Calculated properties

DFT (r2SCAN) run on TaN (space group P-62m), (10-10) surface, ending in Ta over N finished: work function Φ = 4.55 eV [expt.: TaN (phase not stated): work function 4.3 eV (film, approximate, gate metal)]